Simulation summary

Within PET-MAD-S 1.6 (machine-learned potential), Hg2SSe [P3m1, #156] is found to have a mean atomic volume of 28.0 Å³/atom.
Within PBE+D3(BJ), SnMoSeS3 [Pm, #6] is found to have a mean atomic volume of 20.6 Å³/atom.
Zr2SnSiO8 [I-4m2, #119] was studied in SevenNet-0 (machine-learned potential), where its mean atomic volume equals 12.5 Å³/atom.
Within MACE-MPA-0 (machine-learned potential), AuScO2 [P63/mmc, #194] is found to have a mean atomic volume of 14.2 Å³/atom.